Calculated properties

crystal & space group & case & theory & remark & result \\
\hline
YScO3(001) [Pnma] covered by Ta2B(101) [I4/mcm] & - & - & r²SCAN+rVV10 & this method failed a lab check: work of separation & work of separation per unit area 2.56 J/m² \\
BaSnO3(100) [Pm-3m] covered by LaCu2(10-11) [P6/mmm] & - & - & r²SCAN+rVV10 & - & shortest nearest-neighbour distance across the interface 2.40 Å; interface dipole -0.665 eV \\
CdF2(110) [Fm-3m]/MgF2(100) [P42/mnm] heterointerface, lattice match 2 & - & - & r²SCAN+rVV10 with HSE06 band edges & - & VBO (CdF2 relative to MgF2) 0.858 eV; CBO (CdF2 relative to MgF2) -3.55 eV \\
Ta2N3F & P-1 & (1-11) surface & r²SCAN & - & surface energy 1.16 J/m² \\